Computed values

Task: estimate the MACE-MPA-0 (machine-learned potential) result for Nb_Sb in permingeatite (Cu₃SbSe₄) (1/4 substitution).
Answer: energy of substitution -1.43 eV

Q: What does WC give for full-Heusler TiMn₂Al (remark: doubtful)?
A: The total magnetic moment per atom is 0.74 μ_B/atom.

Q: What does PBEsol give for CrWN2 (Cm)?
A: The lattice parameter along the a axis is 4.910 Å, the lattice parameter b is 2.875 Å and the c-axis lattice parameter is 5.508 Å.

Task: estimate the r²SCAN+D3(BJ)-ATM result for an In₂SnS(1 1 0) slab (I4̄2d) (6.6 Å thick film).
Answer: CBM depth below vacuum 4.13 eV

Task: estimate the r²SCAN+SOC result for YZrZn₄ (F4̄3m).
Answer: density of states within about 0.4 eV of the Fermi energy 0.896 states/eV per atom

Q: What does r²SCAN give for F_N in Zr₄RuN₂ (Cmcm) (1/8 substitution)?
A: The energy of substitution is -0.37 eV.

Task: estimate the PBEsol result for a NbPd(1 0 0) slab (C2/m) (9.1 Å thick film).
Answer: density of states within about 0.2 eV of the Fermi energy 1.019 states/eV per atom

Q: What does vdW-DF-C09 give for a Cr₂Rh₃Zn(1 0 1) slab (P4/mmm) (8.5 Å thick film)?
A: The density of states within about 0.2 eV of the Fermi energy is 1.243 states/eV per atom, the spin polarization P close to the Fermi level is 57.39 % and the maximum spin magnetic moment on a single atom is 3.683 μ_B.

Q: What does HSE06+D3(BJ) give for a free-standing 2D crystal of W₄MoS₆Te₄ (Cm) (1-layer)?
A: The computed minimum direct energy gap is 1.852 eV and the hole eff. mass (directional harmonic avg.) is 0.482 m_0.

Task: estimate the r²SCAN result for a Ba₂SrZn₂Ga₂(112̄0) slab (R3̄m) (6.7 Å thick film).
Answer: electron work function 2.68 eV

Q: What does r²SCAN give for a Ni₂AuSn₂(112̄0) slab (P3m1) (6.4 Å thick film)?
A: The mean nearest-neighbor separation is 2.560 Å, the film thickness (nucleus to nucleus) is 4.548 Å and the closest atom–atom distance is 2.486 Å.

Q: What does r²SCAN give for neutral Acᵢ in AcIrCoO₆ (P312) (calculated in a cell of 27 atoms) (remark: doubtful: the average over energy may be far from the value at the Fermi level itself, and can even change the other way)?
A: The density of states within about 0.4 eV of the Fermi energy is 0.334 states/eV per atom.